Computed values

Q: What does GGA-PBE give for TiNbO4 (space group Pmn21) (+1.2% biaxial strain in the (100) plane)?
A: The average DOS within approximately ±0.4 eV of the Fermi level is 0.394 states/eV per atom.

Task: estimate the GGA-PBE result for Fe9PtSn2 (space group Cmmm) (uniaxial strain ∥ [100]: +3.6%).
Answer: average DOS within approximately ±0.4 eV of the Fermi level 0.866 states/eV per atom, spin polarisation of the electronic states near the Fermi level -38.81 % and largest on-site spin moment 2.383 μ_B

Task: estimate the r²SCAN result for Hf4Se5Te3 (space group Cm) (Cm-ordered, unlike-pair fraction 33%).
Answer: average DOS within approximately ±0.4 eV of the Fermi level 0.153 states/eV per atom

Q: What does GGA-PBE give for antimony (space group P6/mmm) (under 1 GPa)?
A: The average DOS within approximately ±0.4 eV of the Fermi level is 0.579 states/eV per atom.

Q: What does DFT-LDA give for tungsten disulfide (space group P21/c)?
A: The average DOS within approximately ±0.4 eV of the Fermi level is 0.262 states/eV per atom.

Q: What does PW91 give for Mn3Co6Ga2Si (space group I4/mmm)?
A: The average DOS within approximately ±0.4 eV of the Fermi level is 0.458 states/eV per atom, the spin polarisation of the electronic states near the Fermi level is 74.17 % and the largest on-site spin moment is 2.720 μ_B.

Q: What does GGA-PBEsol give for HfZr3Ti2N6 (space group Amm2) (under biaxial strain of -1.5% in the (001) plane)?
A: The average DOS within approximately ±0.4 eV of the Fermi level is 0.348 states/eV per atom, the ΔE vs. the undeformed cell is 10.83 meV/atom and the mean in-plane stress σ_∥ (positive = tensile) is -10.69 GPa.

Task: estimate the GGA-PBEsol result for HfZrTi2Nb2N6 (space group P3m1) (under biaxial strain of -2.4% in the (0001) plane).
Answer: average DOS within approximately ±0.4 eV of the Fermi level 0.368 states/eV per atom and mean in-plane stress σ_∥ (positive = tensile) -12.40 GPa

Q: What does GGA-PBEsol give for Ta2W3VC6 (space group Cm) (under biaxial strain of -3% in the (010) plane, other dimensions fixed)?
A: The average DOS within approximately ±0.4 eV of the Fermi level is 0.499 states/eV per atom, the ΔE vs. the undeformed cell is 54.41 meV/atom and the mean in-plane stress σ_∥ (positive = tensile) is -28.63 GPa.

Task: estimate the GGA-PBE result for Sr3Hf3Al16 (space group C2/m).
Answer: average DOS within approximately ±0.4 eV of the Fermi level 0.410 states/eV per atom

Q: What does GGA-PBE give for WNiSi4 (space group C2/m)?
A: The average DOS within approximately ±0.4 eV of the Fermi level is 0.303 states/eV per atom.

Q: What does r2SCAN+D3(BJ) give for Ti2Re2SSe7 (space group P3m1)?
A: The average DOS within approximately ±0.4 eV of the Fermi level is 0.617 states/eV per atom.

Task: estimate the GGA-PBEsol result for CrTi4NbN6 (space group P-3m1) (uniaxial strain ∥ [0001]: -1%) (remark: doubtful).
Answer: average DOS within approximately ±0.4 eV of the Fermi level 0.433 states/eV per atom, largest on-site spin moment 2.064 μ_B and ΔE vs. the undeformed cell 1.112 meV/atom

Q: What does r²SCAN give for Co3Ni2Cu3Al8 (space group Pmm2) (at 20 GPa)?
A: The average DOS within approximately ±0.4 eV of the Fermi level is 0.289 states/eV per atom, the spin polarisation of the electronic states near the Fermi level is 14.85 % and the largest on-site spin moment is 0.572 μ_B.

Q: What does GGA-PBE give for CrMn2Se3 (space group C2/m)?
A: The average DOS within approximately ±0.4 eV of the Fermi level is 0.483 states/eV per atom, the spin polarisation of the electronic states near the Fermi level is -50.16 % and the largest on-site spin moment is 3.762 μ_B.

Task: estimate the GGA-PBEsol result for ScTaSbP (space group P-6m2) (-1.2% uniaxial strain along [0001]).
Answer: average DOS within approximately ±0.4 eV of the Fermi level 0.446 states/eV per atom, ΔE vs. the undeformed cell 0.736 meV/atom and σ_uniaxial (tensile > 0) -1.208 GPa

Task: estimate the r2SCAN+rVV10 result for manganese disulfide (space group Fd-3m) (spin polarization neglected).
Answer: average DOS within approximately ±0.4 eV of the Fermi level 1.349 states/eV per atom

Task: estimate the LAK result for WRuIr2O8 (space group Pmmm).
Answer: average DOS within approximately ±0.4 eV of the Fermi level 0.427 states/eV per atom

Task: estimate the vdW-DF-cx result for Ir2CoNi5Si8 (space group Pm) (under 1.5 GPa).
Answer: average DOS within approximately ±0.4 eV of the Fermi level 0.321 states/eV per atom

Q: What does WC give for SnSi3 (space group P3m1) (under 1.5 GPa)?
A: The average DOS within approximately ±0.4 eV of the Fermi level is 0.164 states/eV per atom.

Task: estimate the r²SCAN result for TaSTe (space group F-43m) (remark: doubtful).
Answer: average DOS within approximately ±0.4 eV of the Fermi level 0.642 states/eV per atom

Q: What does GGA-PBEsol give for TaZrN2 (space group P-6) (on the lattice of TaRuN2) (remark: doubtful)?
A: The average DOS within approximately ±0.4 eV of the Fermi level is 0.405 states/eV per atom.

Q: What does GGA-PBEsol give for RuCo2NiSi8 (space group Cmmm) (under 7.5 GPa)?
A: The average DOS within approximately ±0.4 eV of the Fermi level is 0.306 states/eV per atom.

Q: What does GGA-PBE give for Nb4Zn3Al6Si3 (space group Pmm2)?
A: The average DOS within approximately ±0.4 eV of the Fermi level is 0.270 states/eV per atom.

Task: estimate the PBE+D3(BJ) result for TiMoS2Se2 (space group P3m1) (remark: doubtful: the average over energy may be far from the value at the Fermi level itself, and can even change the other way).
Answer: average DOS within approximately ±0.4 eV of the Fermi level 0.291 states/eV per atom

Q: What does GGA-PBEsol give for NiCo3Si8 (space group R-3m) (under 4 GPa)?
A: The average DOS within approximately ±0.4 eV of the Fermi level is 0.265 states/eV per atom.

Task: estimate the GGA-PBE result for MoFeB (space group Fmmm) (under biaxial strain of +3% in the (001) plane, other dimensions fixed).
Answer: average DOS within approximately ±0.4 eV of the Fermi level 0.681 states/eV per atom, largest on-site spin moment 2.204 μ_B, ΔE vs. the undeformed cell 29.47 meV/atom and mean in-plane stress σ_∥ (positive = tensile) 13.63 GPa

Task: estimate the RPBE result for HfV2Si3C6 (space group P31m).
Answer: average DOS within approximately ±0.4 eV of the Fermi level 0.442 states/eV per atom

Q: What does GGA-PBE give for NiHgF3 (space group Pm-3m) (ferromagnetic)?
A: The average DOS within approximately ±0.4 eV of the Fermi level is 0.404 states/eV per atom, the spin polarisation of the electronic states near the Fermi level is -11.86 % and the largest on-site spin moment is 1.725 μ_B.

Q: What does DFT-LDA give for HfZr6CN6 (space group Cm) (under biaxial strain of +1.5% in the (100) plane)?
A: The average DOS within approximately ±0.4 eV of the Fermi level is 0.307 states/eV per atom, the ΔE vs. the undeformed cell is 9.278 meV/atom and the mean in-plane stress σ_∥ (positive = tensile) is 8.524 GPa.

Q: What does GGA-PBEsol give for Ru2SnSi (space group P-6m2) (on the lattice of Fe2SnSi)?
A: The average DOS within approximately ±0.4 eV of the Fermi level is 1.067 states/eV per atom.

Q: What does vdW-DF-cx give for SnSTe (space group P3m1)?
A: The average DOS within approximately ±0.4 eV of the Fermi level is 0.403 states/eV per atom.